compound  symmetry  system  method  result
InGaAl2Sb4  Cm, #8  -  PET-OMat-S (machine-learned potential)  θD from elastic constants 236.9 K
AlBPSb  R3m, #160  on the lattice of GaBPSb  PBEsol+D3(BJ)  calculated band-gap energy 0.7 eV
Ga4C  R-3m, #166  -1% biaxial strain in the (0001) plane  MACE-MPA-0 (machine-learned potential)  volume 19 Å³/atom
VNbS4  -  sheet, -2% uniaxial strain along a shortest lattice vector  WC  magnetic moment per atom 0.2 μ_B/atom
half-Heusler TiNiSi  -  -  GGA-PBEsol  average electron effective mass 0.87 m_0
Sn2SeTe  P4/mmm  +1.5% biaxial strain in the (100) plane  DFT-LDA  energy difference ΔE with respect to the unstrained lattice 4.022 meV atom⁻¹; avg. in-plane stress (+ = tension) 1.506 GPa
Al4PAs2Sb  I-42m, #121  -  GGA-PBEsol  hole conductivity effective mass (directional harmonic mean) 0.248 m_0; Voigt–Reuss–Hill shear modulus 37.60 GPa; E_Hill 95.69 GPa; elastic constant C11 104.5 GPa; elastic constant C12 52.74 GPa
In2Ga2Se3Te  -  freestanding sheet, +1.5% biaxial strain in its plane  GGA-PBEsol  nearest-neighbor distance averaged over all atoms 2.538 Å; vertical distance between the top and bottom atoms 5.255 Å; minimum distance from Te to its nearest neighbors 2.638 Å; distance from Te to its farthest first-shell neighbor 2.803 Å
CsKH2F4  I422, #97  +1.6% biaxial strain in the (001) plane  GGA-PBEsol  length of lattice vector a 6.020 Å; c 7.241 Å; density ρ 3.164 g/cc; nearest-neighbor distance averaged over all atoms 1.602 Å; minimum distance from Cs to its nearest neighbors 2.961 Å; distance from Cs to its farthest first-shell neighbor 2.961 Å
Sn3GeSSe7  -  freestanding sheet  GGA-PBEsol  length of lattice vector a 3.725 Å; cell length b 12.88 Å; nearest-neighbor distance averaged over all atoms 2.609 Å; vertical distance between the top and bottom atoms 3.302 Å
TiSi2O6  C2, #5  -  GGA-PBE  volume 15 Å³/atom
WHfSe4  Pmn21, #31  -  LAK  average DOS within approximately ±0.4 eV of the Fermi level 0.482 states/eV per atom